2H-WS2 in No. 194, Mn dopant on a W site by HSE06 hybrid DFT (remark: this charge state isn't settled) => shortest Mn–S separation, defect charge -2 2.29 Å, Mn off-site displacement, q = -2 0.24 Å
ZrO2 in No. 29, F interstitial defect by HSE06 hybrid DFT (remark: the guest may have taken a host atom's site; this charge state isn't settled) => shortest F–Zr separation, defect charge +2 2.19 Å